Calculated properties

formula & symmetry & system & theory & remark & result \\
\hline
the reaction W(C6H6)* + O* → W* + cyclo[CH(O)CHCHCHCHCH]* on W(110) & - & - & RPBE//rev-vdW-DF2 & this method puts whole depositions too far uphill; an adsorbate's ring lies on the surface, and has nearly left its metal & reaction energy (each species adsorbed separately) 1.72 eV \\
molecular N2 at an interstitial site in a-InGaZnO4 generated with a cooling rate of 3 K/ps & - & - & HSE06 hybrid DFT & a learned potential made the glass; not checked against measurements; a lower hop is often missed; one hop doesn't show how mobile it is & standard deviation over sites beside voids of the lowest single-hop barrier (charge 0, N2 moves to another place) 0.69 eV \\
β-trisilicon tetranitride & - & O–Hf defect pair (O_i–Hf_Si), charge -1, spin 1/2, about C1 symmetry, nucleus: N with 3 Si at 1.71 to 1.72 Å, 4.31 Å from the atom with the most spin & PBEsol on HSE06 geometries & this charge is never the stable one & isotropic ¹⁴N hyperfine coupling a 1.87 MHz; axial ¹⁴N hyperfine coupling b (A∥ = a + 2b) 1.22 MHz; quadrupole coupling eQVzz/h of ¹⁴N -2.10 MHz; net spin on the atom (in its Voronoi cell) 0.021 electrons \\
OH⁻ cleavage of the Si-O bond in Si(OSiH3)2(OH)-OH, a cluster model of SiO2, in aqueous solution & - & 3 additional explicit water molecules, 1 M etchant, associative mechanism & PBE0-D3(BJ)/SMD//B3LYP-D4 & this method missed its lab check & Gibbs energy barrier at 25 °C (largest rise from the reactants or any minimum reached first) 64.4 kJ/mol; log10 of the Eyring rate per bond in s⁻¹ (25 °C, 1 mol/L of etchant) 1.5 \\
α-cristobalite SiO2(101) with 4.9 single silanols per nm² & - & reaction O-ZnMe* + O3 → O-Zn(OOOMe)* (oxidant's insertion; following O-H* + ZnMe2 → O-ZnMe* + CH4; the grafted Zn is bonded to one O of the surface), 1.63 nm² cell & r2SCAN+rVV10 & not checked against measurements; a spin crossing wasn't calculated; one determinant describes ozone poorly & transition-state energy (relative to the separated reactants) -0.82 eV; reverse barrier 1.95 eV \\
surface reaction RuCl2(CO)3(ads) + AlH2(ads) → RuCl(CO)3(ads) + AlH2Cl(ads) on Ru(0001) & - & - & harmonic transition-state theory on optB88-vdW//rev-vdW-DF2 & the same calculation in rev-vdW-DF2 missed its lab check on barriers; a ligand is bound by another atom than usual; the barrier may be too low, as DFT didn't follow the whole path & log10 of the backward rate constant in s⁻¹ (300 °C, per site at unit coverages) 2.0 \\
HfZrO4 & Pc & Sr on Hf's site next to W on Hf's site, polar orthorhombic phase, Hf and Zr in alternate (001) planes, charge -2, spin 1, about C1 symmetry, nucleus: Hf with 7 O at 2.04 to 2.25 Å, 3.49 Å from the atom with the most spin & r2SCAN on HSE06 geometries & hardly checked against measurements for such a metal; the isotropic part lacks core polarization & isotropic ¹⁷⁷Hf hyperfine coupling a 6.61 MHz; axial ¹⁷⁷Hf hyperfine coupling b (A∥ = a + 2b) 0.33 MHz \\
the gas-phase protolysis Co(CH2CHCH2)(CO)3 + (CH3)2NNH2 → Co(CH3N(CH3)NH)(CO)3 + CH3CHCH2 & - & - & r2SCAN-D4//ωB97X-D3(BJ) & the same calculation in ωB97M-V missed its lab check on transition metals' reaction enthalpies & reaction enthalpy at 298 K 15.1 kJ/mol \\
diffusion of the pair of substitutional S and a vacancy on Ni sites along the coincidence interface of NiAl(110) with Ru(0001) & - & 8:15 surface cells in registry, relative rotation 30°, ruthenium strained by -0.2% and -2.2% & GGA-PBEsol & the same calculation in r2SCAN missed its lab check; an idealized interface; a path might leave an antisite behind; may depend on the cell's width; a lower path may exist & migration barrier (along [1-10]) 2.86 eV; migration barrier in the easiest direction minus the bulk's 0.16 eV; migration barrier in the easiest direction minus the bulk's, plus the segregation energy -2.08 eV \\
unfunctionalized RuO2(110) & - & ordered monolayer of the amine C6H7N (R-NH2 → RNH2*, R = phenyl), 3.4 × 10¹⁴ molecules/cm², 2 per cell & rev-vdW-DF2 & r2SCAN+rVV10's magnetism here may be an artefact; without spin, though the layer may be magnetic & mean number of bonds to the surface 1 per molecule; mean bond length from the molecule's N to the surface's Ru 2.20 Å \\
a-InGaO (In:Ga = 1:5) & - & O atom (neighbours Ga at 1.81 Å (which has 4 O), Ga at 1.84 Å (4 O), Ga at 2.04 Å (3 O); 2.94 Å from the defect) at an O vacancy (charge 0; the missing O was bonded to 4 Ga; nearest metals Ga at 1.5 Å, Ga at 2.0 Å, Ga at 2.3 Å, Ga at 2.4 Å and Ga at 3.3 Å) & LAK with a full core hole on r2SCAN geometries & such values missed their lab check; a learned potential made the glass & shift of the onset of the O K-edge absorption (relative to the same atom without the defect) -0.97 eV; shift of the centroid of the O K-edge absorption (relative to the same atom without the defect) -0.34 eV \\
clean Pt(111) & - & ordered monolayer of the thiol C6H5F9S (R-SH → RS* + ½ H2, R = 1H,1H,2H,2H-perfluorohexyl), 2.5 × 10¹⁴ molecules/cm², 1 per cell & rev-vdW-DF2 & not checked against measurements & reaction energy per molecule (from the uncoated surface and the gas, negative if favourable) -2.11 eV; reaction energy per area (from the uncoated surface and the gas, negative if favourable) -5.3 eV/nm²; work function of the uncoated surface 5.99 eV \\
amorphous In-Ga-Zn oxide (In:Ga:Zn = 2:3:1) & - & O atom (bonded to 2 In, 1 Ga and 1 Zn at 1.84 to 2.25 Å), defect-free, quenched sample 4 & r2SCAN meta-GGA & such values missed their lab check; a learned potential made the glass & quadrupole coupling C_Q of ¹⁷O 1.89 MHz; field-gradient asymmetry η 0.73 \\
4H-carborundum & - & O–Ga defect pair (O_i–Ga_Si), 4H polytype, charge 0, spin 1/2, on the quasi-cubic site of Si, about Cs symmetry, nucleus: Si with 1 O at 1.65 Å and 3 C at 1.84 to 1.85 Å, 2.63 Å from the atom with the most spin & r2SCAN on HSE06 geometries & the isotropic part lacks core polarization & isotropic ²⁹Si hyperfine coupling a -60.1 MHz; axial ²⁹Si hyperfine coupling b (A∥ = a + 2b) -4.01 MHz \\
In-Ga-Zn oxide (amorphous, 1:3:6 metal atomic ratio) & - & O atom (bonded to 1 In and 2 Zn; to 1 In, 1 Ga and 2 Zn without the defect; 2.79 Å from the defect) at interstitial H (charge -1; as a hydroxyl; nearest metals Zn at 2.3 Å, Zn at 2.4 Å, Ga at 2.6 Å, Zn at 2.6 Å and In at 3.0 Å) & HSE06 on r2SCAN geometries & such values missed their lab check; a learned potential made the glass; metals trap two of the electrons, and in HSE06 such forms are almost never as stable as charge +1; includes a lasting rearrangement of the glass & quadrupole coupling C_Q of ¹⁷O -3.84 MHz \\
a-InGaO (In:Ga = 2:1) & - & In atom (bonded to 5 O; 3.55 Å from the defect) at an O vacancy (charge 0; the missing O was bonded to 2 In and 1 Ga; nearest metals In at 1.9 Å, In at 2.1 Å, Ga at 2.2 Å, In at 3.6 Å and In at 3.6 Å) & HSE06 on r2SCAN geometries & such values missed their lab check, which had only other elements; a learned potential made the glass; it may ionize in a larger cell & quadrupole coupling C_Q of ¹¹⁵In 239 MHz \\